Simulation summary

We ran r²SCAN on the neutral iodine vacancy (site 1 of 2) in Sr$_{2}$TlInI$_{6}$ (space group R3, #146) (30-site supercell, all Δμ = 0 relative to the elemental phases) and found that its defect formation energy is 3.5 eV.
When the neutral chromium vacancy (site 2 of 2) in MoCrC$_{2}$ (space group P$\bar{3}$m1, #164) (32-site supercell, all Δμ = 0 relative to the elemental phases) is calculated with r²SCAN, the defect formation energy is 4.2 eV.